Computed values

Pd₄Se (space group P-42₁c) / r²SCAN / lattice constant a 5.278 Å / lattice constant c 5.696 Å / density 10.56 g/cm³ / mean distance to the nearest neighbour 2.472 Å / shortest distance between two atoms 2.472 Å [observed: a = 5.23, c = 5.643 Å, density = 10.74 g/cm³ (pycnometry)]
BaZn₂P₂ (space group I4/mmm) / revPBE (remark: doubtful: it includes the strain energy of another functional's geometry) / formation energy -0.6 eV per atom
CsRbF2 (space group R-3m), (11-20) surface, 6.3 Å film / WC (remark: doubtful: it includes the strain energy of another functional's geometry) / surface energy 0.3 J/m²
Y₂Sc₂AlInN₆ (space group Cm) / PET-OMat-S (machine-learned potential) / formation energy -1.3 eV per atom
HfZrS₄ (space group P-3m1), neutral Hf self-interstitial (Hfᵢ), supercell of 36 atoms / PBE / net spin moment of the cell 0.000 μB / largest spin moment on one atom 0.000 μB
orthorhombic PtSi / optB86b-vdW / density of states within about 0.2 eV of the Fermi level 0.234 states/eV per atom
Al2TeSe (space group R3m), neutral Al interstitial, 52-atom cell / PBE+D3(BJ) / largest shift of a host atom 1.647 Å
MgZn₃O₄ (space group Amm2), (010) slab, 11.9 Å thick / PBE / ionization potential 5.9 eV
GaAl5P6 (space group Pm), neutral P vacancy (site 6 of 6), 24-atom cell / PBEsol / mean outward shift of the defect site's first shell of neighbours -0.156 Å / largest shift of a host atom 0.417 Å
La₃YGe₂I₄ (space group Pm) / PBE+D3(BJ) / computed band gap 0.3 eV
TlBiSeTe (space group R3m), (11-20) slab, 8.7 Å thick / PBE+D3(BJ) / ionization potential 4.5 eV
Ta2NbGe3Si3 (space group C2), (001) surface, 20.0 Å film / PBEsol / mean distance to the nearest neighbour 2.576 Å / distance between the film's outermost nuclei 18.64 Å / shortest distance between two atoms 2.509 Å
BiSb5Se3Te6 (space group Cm), sheet, 2 layers / HSE06@PBE / electron affinity 4.3 eV
CdO (space group Fm-3m), (110) surface, 8.3 Å film / r2SCAN+rVV10 / density of states within about 0.2 eV of the Fermi level 0.148 states/eV per atom
Pb₂ZrTiO₆ (space group Pmm2), neutral O vacancy (VO) (next to 1 Ti and 1 Zr), supercell of 30 atoms / PBE0 (remark: doubtful) / computed widest gap near the Fermi level 2.396 eV
Hf₃Zr₃N₆S₂O (space group Cm) / r²SCAN / computed band gap 1.6 eV